Simulation summary

Crystal  Symmetry  Case  Method  Result  experimental value
RbGeSbBr6  P312  -  r²SCAN  theoretical Eg (direct) 3.006 eV  -
BeZnSe2(010) surface  Pmc21  13.2 Å thick  HSE  theoretical Eg (direct) 3.396 eV  -
In2Ga2P3As  P3m1  (11-20) surface, 4.0 Å film  HSE  theoretical Eg (direct) 2.684 eV  -
HfFe4Ge6(001) surface  I-42m  13.0 Å thick  HISS  theoretical Eg (direct) 0.781 eV  -
Cd5S2Se3  Imm2  (100) surface, 4.2 Å film  HSE  theoretical Eg (direct) 2.907 eV  -
RbInP  C2/m  -  optB88-vdW  theoretical Eg (direct) 0.944 eV  -
CdHg2Se2Te  Cmc21  -  sX-LDA  theoretical Eg (direct) 0.299 eV; directionally averaged hole effective mass (harmonic mean) 0.145 m₀  -
CdBiS2Cl(110) surface  C2/m  11.3 Å thick  r²SCAN  theoretical Eg (direct) 2.458 eV  -
K2SCl6  C2/m  (110) surface, 11.1 Å film  r²SCAN+D3(BJ)  theoretical Eg (direct) 2.444 eV  -
Ga6Te5Se  Cm  -  HSE06+D3  theoretical Eg (direct) 1.582 eV  -
LaZnPO  P4/nmm  (100) surface, 8.0 Å film  HSE  theoretical Eg (direct) 2.045 eV  bulk LaZnPO (P4/nmm): band gap = 1.5 eV (approximate)
TaOsSb  F-43m  -  HSEsol  theoretical Eg (direct) 2.319 eV  -
MgPb2S2Se(11-20) surface  P3m1  6.1 Å thick  HSE  theoretical Eg (direct) 1.486 eV  -
ordered Hg0.5Zn0.5Se0.5Te0.5(100) surface  Pmn21  8.5 Å thick  HSE  theoretical Eg (direct) 1.889 eV  -
TaSe2H  R3m  isolated sheet, thickness of 2 layers  mBEEF  theoretical Eg (direct) 2.608 eV  -
LaAuO3  P21/m  (100) surface, 7.6 Å film  HSEsol  theoretical Eg (direct) 3.293 eV  -